DFT results

Within DFT-r2SCAN, a 2D sheet of Y<sub>4</sub>C<sub>4</sub>I<sub>3</sub>Br (remark: doubtful: it includes the strain energy of another functional's geometry) is found to have a formation enthalpy of -1.22 eV/atom.
Within PET-OMat-S (machine-learned potential), a neutral Cl vacancy in Cs2AgInCl6 double perovskite in Fm-3m (30-atom cell, from the pure elements) is found to have a defect formation energy of 2.24 eV.
TaW2Mo in Cmm2 was studied in PET-OMAD-S (machine-learned potential), where its arithmetic mean of the Voigt and Reuss shear moduli equals 93.20 GPa, its Hill-averaged Young's modulus equals 249.2 GPa, its ν<sub>H</sub> equals 0.337, its polycrystalline P-wave velocity equals 4.766 km/s, its transverse sound velocity v<sub>t</sub> of the polycrystalline aggregate equals 2.363 km/s and its Θ<sub>D</sub> (elastic) equals 313.1 K.
The (10-10) facet of Co<sub>2</sub>Rh in P-3m1, No. 164 (9.0 Å thick film) was studied in DFT-PBE, where its mean density of states in a window of roughly ±0.2 eV centred on E<sub>F</sub> equals 1.314 states/eV per atom, its near-E<sub>F</sub> spin polarization equals -48.18 % and its largest local spin magnetic moment μ<sub>spin</sub> equals 1.928 Bohr magnetons.
CuPt-ordered In<sub>2</sub>PAs was studied in PBE+D3 (remark: doubtful: the gap is so narrow that the bands may be crossed or inverted), where its calculated min. direct gap equals 0.120 eV.
Within DFT-PBE, the (010) facet of TiHfN in Cmmm, No. 65 (11.2 Å thick film) (remark: doubtful: it includes the strain energy of another functional's geometry) is found to have a surface energy σ of 2.64 J m⁻².
A thin film exposing the (001) face of MnSe (with a thickness of about 8 Å) was studied in DFT (LDA) (remark: not the ground state), where its total magnetic moment per atom equals 2.25 Bohr magnetons per atom.
Sn<sub>2</sub>S<sub>2</sub>SeTe in P3m1, No. 156 (-0.75% biaxial strain in the (0001) plane, indexed on the ordered cell) was studied in r2SCAN+rVV10, where its mean density of states in a window of roughly ±0.4 eV centred on E<sub>F</sub> equals 0.235 states/eV per atom.
Within DFT-r2SCAN, the point defect C<sub>N</sub> (next to 4 Nb and 2 Ta) in NbTaN<sub>2</sub> in Pmm2, No. 25 (25% C-doped) is found to have a mean density of states in a window of roughly ±0.4 eV centred on E<sub>F</sub> of 0.327 states/eV per atom.
Within DFT-PBE, the (010) surface of Si2GeN4 in P21/m (6.0 Å film) is found to have an average nearest-neighbor distance of 1.706 Å, a film thickness (nucleus to nucleus) of 4.995 Å and a shortest nearest-neighbor distance of 1.623 Å.
Within DFT (LDA), the (11-20) facet of TlScS<sub>2</sub> in P6<sub>3</sub>/mmc, No. 194 (3.7 Å thick film) is found to have an ionization energy of 5.96 eV.
Within rSCAN, the (010) facet of Si<sub>3</sub>CSn<sub>2</sub> in Imm2, No. 44 (11.8 Å thick film) (remark: doubtful) is found to have a mean density of states in a window of roughly ±0.2 eV centred on E<sub>F</sub> of 0.201 states/eV per atom.
Within optB88-vdW, the (001) surface of tetragonal WSi2 in I4/mmm (15.6 Å film) is found to have a mean density of states in a window of roughly ±0.2 eV centred on E<sub>F</sub> of 0.355 states/eV per atom.
Au substituting for Pd in ThPd in Pnma (1 in 16) was studied in DFT-r2SCAN, where its substitution energy E<sub>sub</sub> equals 0.15 eV.
Within DFT-r2SCAN, a neutral Zn vacancy (next to 2 S and 2 Se) in Zn4S3Se in Amm2 (48-atom cell, from the pure elements) (remark: doubtful) is found to have a defect formation energy of 3.96 eV.
A 2D sheet of InTe in R3m, No. 160 (1 ML) was studied in r2SCAN+D3(BJ), where its electron affinity (EA) equals 3.76 eV.